Simulation summary

[TASK on r²SCAN geometries] 3C-SiC (F-43m) containing 1.5×10²¹ cm⁻³ of substitutional Se_Si (3.12% of the Si sublattice), periodic impurity array (q = 0), undoped r2SCAN latt. params., site sym. -43m, w/o SOC (remark: not checked against measurements; another form is close in energy, and other methods may prefer it): unfolded-band spectral weight at k_F = 55 %, Se contribution to the band at the Fermi level = 18 %, fraction of the band on the replaced host atom prior to doping, at the Fermi surface = 2.2 %